Computed values

Within HSE06+D3, C₇H₆Bi₂ (space group P2₁, monoclinic) is found to have a D_calc of 3.821 g/cc, a mean distance to the closest neighbouring atom of 1.290 Å, a cell length a of 8.610 Å, a lattice constant b of 6.633 Å, a c-axis lattice parameter of 8.345 Å and a β (conventional cell) of 112.1 deg.
Within DFT-r2SCAN, Mn₂STe (space group I4̄2d, tetragonal) (remark: not the ground state) is found to have a D_calc of 4.147 g/cc, a mean distance to the closest neighbouring atom of 2.531 Å, a cell length a of 6.008 Å, a c-axis lattice parameter of 11.96 Å and a mean bond length between the Mn site and its 2 nearest neighbours of 2.456 Å.
Within r²SCAN+D3(BJ), WV₃S₄Te₄ (space group P6̄m2, hexagonal) is found to have a D_calc of 6.368 g/cc, a mean distance to the closest neighbouring atom of 2.543 Å, a cell length a of 3.348 Å, a c-axis lattice parameter of 26.19 Å and a mean bond length between the V site and its 6 nearest neighbours of 2.574 Å.
Within r²SCAN+rVV10, Ta₂MoSe₄Te₂ (space group P6̄m2, hexagonal) is found to have a D_calc of 7.887 g/cc, a mean distance to the closest neighbouring atom of 2.640 Å, a cell length a of 3.480 Å, a c-axis lattice parameter of 20.65 Å and a mean bond length between the Ta site and its 6 nearest neighbours of 2.603 Å.